Calculated properties

| crystal | symmetry | method | min. optical phonon freq. at Γ (imag. as negative) [cm⁻¹] | average lattice thermal conductivity at 300 K [W/mK] | lattice thermal conductivity perpendicular to the c axis at 300 K [W/mK] | direction-averaged lattice contribution to the thermal conductivity at 300 K with every element isotopically pure [W/mK] |
|---|---|---|---|---|---|---|
| HfTi3Ge2C6 | P3m1 | DFT-r2SCAN | 44.51 | 47.62 | 66.48 | 57.66 |